DFT results

With HSE06+D3(BJ), we obtain for the neutral lithium interstitial in trigonal Pt3S3SeTe2 (P3m1, trigonal) (36-atom simulation cell, with respect to the elemental phases) (remark: doubtful: it includes the strain energy of another functional's geometry) a formation energy of -1.27 eV.

Calculations on the neutral carbon interstitial in tetragonal Cd2Ge2Sr (I4/mmm, tetragonal) (25-atom simulation cell, with respect to the elemental phases) with PET-OMat-S (machine-learned potential) yield a formation energy of 2.73 eV.

Calculations on a neutral Ga-on-In antisite (next to 4 Sb) in In4GaAs2Sb3 (I-4m2) (30-atom cell, from the pure elements) with PBEsol yield a formation energy of -0.13 eV.

With PBEsol, we obtain for the neutral copper interstitial in rhombohedral AsMgNi2O6 (R3, rhombohedral) (40-atom simulation cell, with respect to the elemental phases) a formation energy of 2.49 eV.

With LDA, we obtain for a neutral indium vacancy defect (site 4 of 7) in rhombohedral As4In7P3 (R3m, rhombohedral) (42-atom simulation cell, with respect to the elemental phases) (remark: doubtful: it includes the strain energy of another functional's geometry) a formation energy of 3.81 eV.

Calculations on a neutral Ba vacancy in BaFeP (P4/nmm) (24-atom cell, from the pure elements) with LDA (remark: doubtful: it includes the strain energy of another functional's geometry) yield a formation energy of 2.71 eV.

With PBEsol, we obtain for a neutral P vacancy in Ga6P2As3Sb (Pmm2) (24-atom cell, from the pure elements) a formation energy of 2.91 eV.

Calculations on a neutral platinum vacancy defect (5-fold site) in tetragonal AuGa4Pt3Y2 (P-4m2, tetragonal) (30-atom simulation cell, with respect to the elemental phases) with MS-PBEl (remark: doubtful: it includes the strain energy of another functional's geometry) yield a formation energy of 2.41 eV.